{"formula": "TiN (100), bare", "case": "Mo(C6H6)2 adsorbed on a full inhibitor layer of aniline (bound by aniline → C6H6N* + ½ H2; 4.5 per nm²), less one molecule per cell,, 10 Pa gas pressure, 1.78 nm² cell", "xc": "transition-state theory on r2SCAN+rVV10", "remark": "not checked against measurements; a structure isn't fully relaxed; with estimated vibrations", "base-10 logarithm of the equilibrium fractional coverage of the intact adsorbate at 250 °C, without reactions": -5.2}
{"formula": "clean NiAl(110) surface after uptake of 1.1 F atoms/nm²", "case": "lateral cell area of 0.92 nm²", "xc": "r2SCAN+rVV10", "remark": "from a provisional projection", "mean ICOHP of the intact Al–Ni back bonds before modification, for surface Al bonded to 1 F of the added atoms [eV]": -1.42, "post-modification mean ICOHP of surviving back bonds to Ni at surface Al bonded to 1 added F [eV]": -1.27}
{"formula": "CH2-bridged OSG (SiCOH) with CH2 at 25% of the bridging sites (modeled as Si32C16O48H32)", "case": "reaction Si-C + NH3 → Si-NH2 + H-C of one molecule with one Si-C bond, one bond chosen for product stability, 1.84 Å long, coordination 3 O + 1 C at the attacked Si and 2 H + 2 Si at the leaving C, angles to the bond at that C 106°, 111°, 117°", "xc": "transition-state theory on r2SCAN+rVV10", "remark": "not checked against measurements; the glass is a bond-switching model; no tunnelling or back reaction", "log10 prefactor (s⁻¹, incl. ZPE term, 25 °C)": 11.9, "decadic logarithm of the rate coefficient in s⁻¹ for a molecule in the site neighbouring the bond at 400 °C": -6.6, "lg r at 400 °C (reaction frequency r per bond in s⁻¹, gas uptake equilibrated at 1 bar)": -9.0, "log10 prefactor (s⁻¹, incl. ZPE term, 400 °C)": 11.1, "decadic logarithm of the rate coefficient in s⁻¹ for a molecule in the site neighbouring the bond at 900 °C": 0.7, "lg r at 900 °C (reaction frequency r per bond in s⁻¹, gas uptake equilibrated at 1 bar)": -2.8}
{"formula": "electron-impact cracking of IrOF2 gas to IrOF⁺ + F + 2e⁻", "xc": "ωB97M-V//ωB97X-D3(BJ)", "remark": "not checked against measurements", "thermochemical threshold at 0 K [eV]": 13.84}
{"formula": "Sr/Ge co-substituted wurtzite AlN with cation-site fractions of 4.17% Sr and 4.17% Ge", "case": "cell and ions relaxed to zero stress, one Al44Sr2Ge2N48 SQS cell, single ferroelectric domain", "xc": "r2SCAN+rVV10", "remark": "not checked against measurements", "piezoelectric stress coefficient e33 [C m⁻²]": 1.49, "piezoelectric stress coefficient e31 [C m⁻²]": -0.51, "piezoelectric stress coefficient e15 [C m⁻²]": -0.37, "substrate-clamped piezoelectric coefficient (e31,f) [C m⁻²]": -0.96}
{"formula": "wurtzite-structure Al0.75Sc0.25N with 8.33% of its cation sites occupied by Ga", "case": "zero stress, single Al32Sc12Ga4N48 SQS, lowest-energy unconstrained switching path found, 48 f.u. reversed", "xc": "HSE06 on r2SCAN+rVV10 geometries", "computed band gap (at the transition state) [eV]": 4.03}
{"formula": "hydrogenated amorphous carbon (a-C:H) with 36% H (modelled as C96H54)", "case": "one N2 molecule, at one cell's bottleneck, in a ring of 21 C atoms, centred 1.34 Å from the nearest atom of the undisturbed glass, closest contact N to H 2.03 Å, at the transition state", "xc": "r2SCAN+rVV10", "remark": "the glass is a bond-switching model; for the intact gas, which may also react with the glass", "highest harmonic vibrational wavenumber of the guest in the rigid glass [cm^-1]": 2450, "2nd highest harmonic eigenfrequency of the guest with the glass immobilised [cm^-1]": 310, "guest harm. vib. freq. (3rd highest, glass fixed) [cm^-1]": 260, "4th highest harmonic frequency of the guest (host atoms fixed) [cm^-1]": 170, "5th highest harmonic frequency of the guest (host atoms fixed) [cm^-1]": 160}
{"formula": "Si", "sg": "Fd-3m", "case": "under a constant hydrostatic pressure of 8 GPa, in tension along [100], other stresses relaxed, stress and strain counted from the hydrostatic state", "xc": "HSE06 on r2SCAN geometries", "remark": "past the first instability in r2SCAN; on a coarse k-mesh that may miss the band edges", "band-gap energy at the highest point of the r2SCAN stress–strain curve [eV]": 0.00}
{"formula": "(3-aminopropyl)triethoxysilane adsorbed on α-cristobalite SiO2(101) with 2.4 OSiMe3 and 2.4 OH per nm²", "case": "molecular adsorption, coverage 0.61 nm⁻²", "xc": "r2SCAN+rVV10", "remark": "one of several forms of this termination", "surface deformation energy [eV]": 0.46, "E_def(adsorbate) [eV]": 0.12, "E_int between the deformed adsorbate and surface [eV]": -2.00, "adsorption energy contribution from nonlocal vdW correlation [eV]": -0.79}
{"formula": "hydroxylated α-Al2O3(0001) termination with 15.3 μ-OH/nm²", "case": "C atom (in C9H24HfN3; bonded to 3 H and N; one of 3 alike) of the adsorbed product of the step O-H* + Hf(NEtMe)4 → O-Hf(NEtMe)3* + HNEtMe, areal coverage of 0.73 per square nanometer", "xc": "HSE06 ΔSCF on r2SCAN+rVV10 geometries", "remark": "not checked against measurements; the product may have lower forms", "carbon 1s core-level shift (CLS) from the C site with 3 H and one N as nearest neighbours in an isolated Hf(NEtMe)4 molecule [eV]": -1.48}
{"formula": "bare Ru(0001)", "case": "reaction Ru(chd)(CO)3 → C9H7O3Ru* + H* (by C-H scission; Ru(chd)(CO)3 = tricarbonyl(1,3-cyclohexadiene)ruthenium) at a full inhibitor layer of bis(dimethylamino)dimethylsilane (bound by SiMe2(NMe2)2 → SiC6H17N2* + ½ H2; 1.9 per nm²), 1.57 nm² cell, gas at 10 Pa", "xc": "transition-state theory on rev-vdW-DF2//r2SCAN+rVV10", "remark": "not checked against measurements; an unconfirmed saddle; no path to this product was searched; the inhibitors move aside, over an unknown barrier; with estimated vibrations", "decadic logarithm of the reverse reaction rate constant, k in s⁻¹, at 250 °C": -13.2}
{"formula": "gas-phase dissociation n-C6H14⁺ → CH3CH2CH2CH2CH2⁺ (rearranged) + CH3", "case": "parent molecule: hexane", "xc": "ωB97M-V//ωB97X-D3(BJ)", "remark": "not checked against measurements", "ΔE_diss(0 K) [eV]": 0.76}